According to r²SCAN+rVV10, 1T-niobium ditelluride has a calculated band gap including spin-orbit coupling of 0.00 eV. As measured, NbTe2 (C2/m) has a band gap of 0 eV (a metal, no gap).